formula; space group; case; method; remark; result
monoclinic Cd5ZnS5Se; P2, no. 3; As_{S} (site 2 of 3), 1 in 10; SevenNet-l3i5 (machine-learned potential); -; ΔE_sub 1.7 eV
BC2N; P2221; neutral N vacancy, under -0.8% of biaxial strain in the (010) plane, 64-atom cell, from the pure elements; r²SCAN; -; formation energy E_f 4.7 eV
monoclinic H8AsPF2; Cm, no. 8; -; r2SCAN+D3(BJ)-ATM; -; effective mass of electrons 0.61 m_0
(100)-oriented tetragonal ZrSiS surface; P4/nmm, no. 129; 5.3 Å film; PBE; doubtful: it includes the strain energy of another functional's geometry; surface energy γ 1.7 J/m^2
cubic TiNbCo4; F-43m, no. 216; Au_{Co}, 1 in 16; MACE-MPA-0 (machine-learned potential); -; ΔE_sub 0.9 eV
(110)-oriented tetragonal CoRhAl2 surface; P4/mmm, no. 123; 10.4 Å film; r2SCAN+rVV10; doubtful; WF 4.9 eV
SbAs3N4; -; ultrathin sheet; SCAN; doubtful; ionisation energy 5.0 eV
argutite (GeO2); -; (100) surface, 11.1 Å film; PBE+D3(BJ); -; ionisation energy 8.1 eV
hexagonal ordered Si0.5Sn0.5; P-6m2, no. 187; -; SevenNet-l3i5 (machine-learned potential); -; cell volume per atom 28 A^3/atom
monoclinic ZrSnS2Se2; Pm, no. 6; ultrathin sheet, 1 layer; HSE06; -; calculated minimum direct band gap 1.138 eV
rhombohedral ScFeCl6; R3, no. 146; ultrathin sheet, 2 layers; LDA; -; electron affinity χ 6.8 eV
(11-20)-oriented trigonal ordered Si0.5Ge0.25Sn0.25 surface; P3m1, no. 156; 8.1 Å film, hydrogen-capped; PBEsol; -; electron affinity χ 3.4 eV
trigonal MoSeTe; P3m1, no. 156; ultrathin sheet, 1 layer; PBE+D3(BJ); -; "mean nearest-neighbour distance 2.596 Å; thickness t measured between outermost atomic centres 3.494 Å; lattice constant a 3.387 Å"
lautite (CuAsS); -; (010) surface, 5.7 Å film; r²SCAN; -; electron affinity χ 4.0 eV
SrCd2As2; P-3m1; -; PET-OMat-S (machine-learned potential); -; cell volume per atom 26 A^3/atom
LaSH; P4/nmm; (100) surface, 12.2 Å film; HSE06@PBE; -; ionisation energy 4.3 eV